Simulation summary

At the PBEsol+U level, pyrochlore Dy2Ru2O7 shows a highest polar longitudinal frequency of 690 cm-1.
At the r2SCAN+U and HSE06 level, Y2FeCrO6 (P2_1/c) shows a highest polar longitudinal frequency of 697 cm-1.